formula & space group & system & theory & calculated smallest direct gap [eV] & expt. \\
\hline
MgAg2GeO4(100) surface & I-4 & 10.0 Å film & DFT-HSE06 & 2.087 & - \\
Na3ScBr6 & P-31c & (0001) surface, 19.4 Å film & HSE12 & 4.991 & - \\
Cs2In2As2O(010) surface & C2/m & 6.5 Å film & DFT-HSE06 & 1.522 & - \\
WMo2Se3Te3 & Cm & two-dimensional crystal, 2 layers & rev-vdW-DF2 & 1.076 & - \\
Cs6AlSb3(010) surface & P2_1/m & 12.9 Å film & HSE12s & 0.752 & - \\
barium molybdate(001) surface & P2_1/m & 22.4 Å film & DFT-HSE06 & 5.688 & bulk BaMoO4 (scheelite, I41/a): optical gap 4.47 eV (powder, ball-milled 30 min at 850 rpm, crystallite size 27 nm, UV-Vis absorption) \\
Rb5Cl4I & C2/m & - & DFT-HSE06 & 5.004 & - \\
GaAl2As3 & Pmn21 & (100) surface, 12.1 Å film & HISS & 2.202 & - \\